| formula | symmetry | system | method | remark | result |
|---|---|---|---|---|---|
| BaAgGaGe₂(100) surface | No. 119 | 4.6 Å thick | PBEsol | - | DOS within ~0.2 eV of E_F 0.561 states/eV per atom |
| TaAu | P4/mmm | (101) surface, 11.8 Å film | LDA | - | DOS within ~0.2 eV of E_F 0.767 states/eV per atom |
| A15 Mo(001) surface | - | 3.1 Å thick | HSE06 | - | DOS within ~0.2 eV of E_F 0.686 states/eV per atom |
| TmPd₂Sn | No. 225 | - | PBEsol+SOC | - | DOS within ~0.2 eV of E_F 2.484 states/eV per atom; maximum spin magnetic moment on a single atom 1.271 μ_B; magnitude of the largest atomic orbital magnetic moment 2.469 μ_B |
| ordered Sr₀.₅Ca₀.₅Ga | No. 38 | - | HSE06 | - | DOS within ~0.2 eV of E_F 0.389 states/eV per atom; mean carrier speed at the Fermi energy 6.250 10⁵ m/s |
| HfZr5In4 | P4/mmm | - | r2SCAN+SOC | - | DOS within ~0.2 eV of E_F 0.720 states/eV per atom |
| AgInSn | F-43m | (110) surface, 7.0 Å film | r²SCAN | - | DOS within ~0.2 eV of E_F 0.625 states/eV per atom |
| AgCu2Sn4 | R-3m | (10-11) surface, 3.7 Å film | r²SCAN | doubtful | DOS within ~0.2 eV of E_F 0.460 states/eV per atom |
| La₆PtZn₅(010) surface | No. 65 | 7.8 Å thick | r²SCAN | - | DOS within ~0.2 eV of E_F 0.957 states/eV per atom |
| Zr4CN3 | P-3m1 | (11-20) surface, 6.4 Å film | r²SCAN | - | DOS within ~0.2 eV of E_F 0.579 states/eV per atom |
| MgLaAgSi₂(100) surface | No. 119 | 6.4 Å thick | PBEsol | doubtful | DOS within ~0.2 eV of E_F 0.623 states/eV per atom |
| MgSc₂Hf(10-10) surface | No. 166 | 3.7 Å thick | r²SCAN | doubtful: a label or description may not fit the structure that was computed | DOS within ~0.2 eV of E_F 1.799 states/eV per atom |
| CaCu4P2 | P42/mnm | (001) surface, 9.4 Å film | PBEsol | - | DOS within ~0.2 eV of E_F 0.193 states/eV per atom |
| Ag2Cu3Al8 | Cmmm | (110) surface, 6.8 Å film | r2SCAN+SOC | doubtful | DOS within ~0.2 eV of E_F 0.353 states/eV per atom |
| NbRhAu(110) surface | No. 107 | 7.1 Å thick | r2SCAN+SOC | - | DOS within ~0.2 eV of E_F 0.715 states/eV per atom |
| Mn₂Co₃Al | No. 65 | - | HISS | - | DOS within ~0.2 eV of E_F 0.403 states/eV per atom; spin polarization ratio near the Fermi energy -41.61 %; maximum spin magnetic moment on a single atom 3.718 μ_B |